First-principles data

We ran harmonic transition-state theory on rev-vdW-DF2 on the reaction SiH<sub>3</sub>Cl* → SiH<sub>2</sub>Cl* + H* on Ni/Si-terminated NiSi(111) precovered with 1.9 (Cp) per nm² (lateral cell area: 1.54 nm²) (remark: this method missed its lab check on clean surfaces' barriers; the surface itself rearranges) and found that its log10 of the backward rate constant in s⁻¹ (300 °C, per site at unit coverages) is 0.3 and its log10 of the reaction probability per collision from the gas (300 °C, if the layer doesn't block it) is -1.4.
When rock salt AlN with Mg on 25% of the cation sites and Ge on 25% of the cation sites (stress-free, one quasi-random Al24Mg12Ge12N48 cell) is calculated with DFT-LDA (remark: the same calculation in HSE06 missed its lab check), the computed band gap (counting any defect levels) is 2.31 eV.